Ru6PtNi2 in P-3m1, under 6 GPa pressure by DFT (LDA) -> electronic DOS in a window of about ±0.2 eV centered on the Fermi energy 1.202 states/eV per atom
Mo8Ni in I4/mmm, using the V8Ni cell parameters by r²SCAN+rVV10 -> electronic DOS in a window of about ±0.2 eV centered on the Fermi energy 0.864 states/eV per atom
Nb5Mn in P4/mmm, uniaxial strain ∥ [100]: +1% by MS-B86bl -> electronic DOS in a window of about ±0.2 eV centered on the Fermi energy 0.955 states/eV per atom
Pt3PdNi4 in Pmm2 by DFT-r2SCAN -> electronic DOS in a window of about ±0.2 eV centered on the Fermi energy 1.081 states/eV per atom, spin polarisation near the Fermi level -63.06 %, largest on-site spin moment 0.961 μ_B
titanium diselenide (TiSe2) in P63mc, under 4 GPa pressure by rev-vdW-DF2 -> electronic DOS in a window of about ±0.2 eV centered on the Fermi energy 0.354 states/eV per atom, relative enthalpy ΔH vs. the R-3m polymorph -59.10 meV/atom
MgScAg2 in P4/mmm, on the lattice of MgYAg2 by r²SCAN+SOC -> electronic DOS in a window of about ±0.2 eV centered on the Fermi energy 0.586 states/eV per atom, mean magnitude of the group velocity on the Fermi surface 5.573 10⁵ m/s
Mo4GeC2P in P-6m2 by vdW-DF-cx -> electronic DOS in a window of about ±0.2 eV centered on the Fermi energy 0.656 states/eV per atom
Cd4Bi2O in I4/mmm by mBEEF -> electronic DOS in a window of about ±0.2 eV centered on the Fermi energy 0.284 states/eV per atom
Cu6GaSb in Pmm2, under 5 GPa pressure by DFT-PBEsol -> electronic DOS in a window of about ±0.2 eV centered on the Fermi energy 0.262 states/eV per atom
γ′-TiCo3, uniaxial strain ∥ [111]: +1.6% by DFT-r2SCAN (remark: doubtful) -> electronic DOS in a window of about ±0.2 eV centered on the Fermi energy 0.820 states/eV per atom, mean magnitude of the group velocity on the Fermi surface 2.799 10⁵ m/s, spin polarisation near the Fermi level -92.78 %, largest on-site spin moment 1.298 μ_B, E(ε) − E(0) 3.083 meV/atom, applied uniaxial stress (σ > 0 for tension) 5.293 GPa
PtTaNbTe6 in Cm, +3% biaxial strain in (001), no Poisson relaxation by rVV10 -> electronic DOS in a window of about ±0.2 eV centered on the Fermi energy 0.293 states/eV per atom, E(ε) − E(0) 11.64 meV/atom, mean biaxial stress (tension positive) 1.981 GPa
PtAgCu2Al6 in P3m1 by DFT-HSE06 -> electronic DOS in a window of about ±0.2 eV centered on the Fermi energy 0.236 states/eV per atom
Mn3Nb2Ru3 in Cmmm by DFT-r2SCAN -> electronic DOS in a window of about ±0.2 eV centered on the Fermi energy 0.683 states/eV per atom, spin polarisation near the Fermi level 9.31 %, largest on-site spin moment 3.771 μ_B
GeSiC in I41md by TASK -> electronic DOS in a window of about ±0.2 eV centered on the Fermi energy 0.071 states/eV per atom
FeB-type titanium monosilicide in Pnma, +4.5% shear deformation between [010] and [001] by DFT-r2SCAN -> electronic DOS in a window of about ±0.2 eV centered on the Fermi energy 0.284 states/eV per atom, E(ε) − E(0) 9.335 meV/atom, shear stress 4.468 GPa
Ta2NbMo3 in R-3m, using the Hf2NbMo3 cell parameters by r²SCAN+rVV10 -> electronic DOS in a window of about ±0.2 eV centered on the Fermi energy 0.635 states/eV per atom
Hf3TaC2N2 in R-3m by DFT-r2SCAN -> electronic DOS in a window of about ±0.2 eV centered on the Fermi energy 0.267 states/eV per atom
Ba2PtNiSb2 in P-6m2 by GAM -> electronic DOS in a window of about ±0.2 eV centered on the Fermi energy 0.931 states/eV per atom, spin polarisation near the Fermi level -25.91 %, largest on-site spin moment 0.304 μ_B
L21-TiNi2Al by LAK -> electronic DOS in a window of about ±0.2 eV centered on the Fermi energy 0.831 states/eV per atom, mean magnitude of the group velocity on the Fermi surface 3.115 10⁵ m/s
Hf2Ni3Si4 in P-3m1 by M06-SX -> electronic DOS in a window of about ±0.2 eV centered on the Fermi energy 0.226 states/eV per atom
tungsten (W) in Im-3m, uniaxial strain ∥ [110]: -1.5% by DFT-PBEsol -> electronic DOS in a window of about ±0.2 eV centered on the Fermi energy 0.460 states/eV per atom, mean magnitude of the group velocity on the Fermi surface 8.090 10⁵ m/s, E(ε) − E(0) 4.962 meV/atom, applied uniaxial stress (σ > 0 for tension) -6.382 GPa
CeCu2Sn2 in I4/mmm by DFT-HSE06 (remark: doubtful: the cells may be in different spin or electronic states, so their differences needn't come from the stated change) -> electronic DOS in a window of about ±0.2 eV centered on the Fermi energy 0.255 states/eV per atom
YAu4Ag2 in I4/mmm, -1% biaxial strain in the (001) plane by DFT-r2SCAN -> electronic DOS in a window of about ±0.2 eV centered on the Fermi energy 0.461 states/eV per atom, E(ε) − E(0) 1.906 meV/atom, mean biaxial stress (tension positive) -1.740 GPa
V2Si in I4/mcm by AM05 -> electronic DOS in a window of about ±0.2 eV centered on the Fermi energy 1.123 states/eV per atom
Sc4AsSb2Bi in P2/m, under 1.5 GPa pressure by DFT-HSE06 -> electronic DOS in a window of about ±0.2 eV centered on the Fermi energy 0.103 states/eV per atom
BaLa2Ir in R-3m, +0.5% isotropic strain within the (0001) plane by TM -> electronic DOS in a window of about ±0.2 eV centered on the Fermi energy 0.947 states/eV per atom, E(ε) − E(0) 0.312 meV/atom, mean biaxial stress (tension positive) 0.296 GPa
CoPtNiGa in P4/nmm by DFT-HSE06 (remark: doubtful: it relaxed to a cell whose proportions differ from the given one's by over 8%) -> electronic DOS in a window of about ±0.2 eV centered on the Fermi energy 0.192 states/eV per atom, spin polarisation near the Fermi level 6.62 %, largest on-site spin moment 1.783 μ_B
Co2Ru2GeSi in P4mm, using the Co2Ni2GeSi cell parameters by DFT-r2SCAN -> electronic DOS in a window of about ±0.2 eV centered on the Fermi energy 1.221 states/eV per atom, elastic modulus C11 448.4 GPa, elastic modulus C12 383.8 GPa, elastic modulus C13 292.5 GPa, elastic modulus C33 554.7 GPa, elastic modulus C44 -5908 GPa
InAl3N2P2 in Cmm2, using the InAl3N2As2 cell parameters by DFT-HSE06 -> electronic DOS in a window of about ±0.2 eV centered on the Fermi energy 0.137 states/eV per atom
LaIrGe3 in I4mm by DFT (LDA) -> electronic DOS in a window of about ±0.2 eV centered on the Fermi energy 0.314 states/eV per atom
rocksalt yttrium arsenide in Fm-3m by DFT-r2SCAN -> electronic DOS in a window of about ±0.2 eV centered on the Fermi energy 0.077 states/eV per atom, shear modulus (VRH average) 57.55 GPa, VRH Young's modulus 139.9 GPa, elastic modulus C11 190.0 GPa, elastic modulus C12 27.84 GPa, elastic modulus C44 45.63 GPa
ScRuIn5 in P4/mmm by LAK -> electronic DOS in a window of about ±0.2 eV centered on the Fermi energy 0.407 states/eV per atom